When the band of the Si-O stretch of OH bonded to Si (mixed with the motion of the slab's own bonds; bend of OH bonded to Si; the lower in wavenumber of 2 such; 3 modes per cell) at the reacting site after the step O-H* + HfCl4 → O-HfCl3* + HCl on a-SiO2 with 4.1 surface OH sites per nm² (slab model with a cell area of 1.5 nm²) is calculated with GGA-PBEsol (remark: one small patch, and a learned potential made the glass; the product may have lower forms), the average interatomic distance in the bonds that stretch is 1.614 Å.
When the band of the Si-Si stretch of SiH3 bonded to Si (mixed with the motion of the slab's own bonds; one mode per cell) at the reacting site after the step SiH4(g) → SiH3* + H* (at the two atoms of one dimer (bare Si and bare Si)) on clean Si(001)-2×1 (2.4 nm² cell) is calculated with r2SCAN+rVV10 (remark: the product may have lower forms), the average interatomic distance in the bonds that stretch is 2.349 Å, the Cartesian IFC between the bonded atoms in the bond direction is 8.8 eV/Å² and the fraction of the band's vibrational character from the assigned motion is 69 %.